Computed values

crystal, space group, case, functional, WF [eV]
rhombohedral Hf2ZrNbN4 (11-20), "R-3m, rhombohedral", 4.7 Å film, DFT (r2SCAN), 3.5